Computed values

OsFeO<sub>4</sub> (space group #13)
functional: r2SCAN
density: 8.24 g/cm³
energy above competing phases: 13 meV/atom
cohesive energy: 5.38 eV/atom

HfSi<sub>6</sub> (space group #63)
functional: r2SCAN
density: 4.40 g/cm³
energy above competing phases: 64 meV/atom
cohesive energy: 5.09 eV/atom
states at Fermi level: 0.12 per eV per atom

Fe<sub>5</sub>LaP<sub>3</sub> (space group #62)
functional: r2SCAN
density: 6.63 g/cm³
energy above competing phases: 79 meV/atom
cohesive energy: 4.71 eV/atom
states at Fermi level: 0.47 per eV per atom

VGaCuO<sub>5</sub> (space group #62)
functional: r²SCAN+U
density: 4.62 g/cm³
energy above competing phases: 29 meV/atom

InTiO3 (space group P-1)
functional: r²SCAN+U
density: 5.91 g/cm³
energy above competing phases: 120 meV/atom

Li3Be2(PO4)F4 (space group R3)
functional: r2SCAN
density: 2.45 g/cm³
energy above competing phases: -4 meV/atom
cohesive energy: 5.21 eV/atom

InVO4 (space group I41/a)
functional: r2SCAN
density: 5.81 g/cm³
energy above competing phases: 47 meV/atom
cohesive energy: 5.31 eV/atom
measured: InVO4 (phase not stated): density 4.61 g/cm³ (crystalline phase)

Fe<sub>8</sub>Mo<sub>4</sub>Y (space group #139)
functional: r2SCAN
density: 8.28 g/cm³
energy above competing phases: 72 meV/atom
cohesive energy: 4.85 eV/atom
states at Fermi level: 0.61 per eV per atom

FeCaTe<sub>2</sub> (space group #166)
functional: r2SCAN
density: 5.32 g/cm³
cohesive energy: 3.63 eV/atom

Ni2ZnAs2 (space group P-1)
functional: r²SCAN+rVV10
density: 7.74 g/cm³
energy above competing phases: 10 meV/atom
cohesive energy: 3.80 eV/atom
states at Fermi level: 0.34 per eV per atom

InCuGe<sub>2</sub>P<sub>4</sub> (space group #112)
functional: r²SCAN+rVV10
density: 4.54 g/cm³
energy above competing phases: 29 meV/atom
cohesive energy: 3.80 eV/atom
states at Fermi level: 0.00 per eV per atom

Ge<sub>2</sub>MoO<sub>7</sub> (space group #24)
functional: r²SCAN+rVV10
density: 3.99 g/cm³
energy above competing phases: 139 meV/atom
cohesive energy: 5.25 eV/atom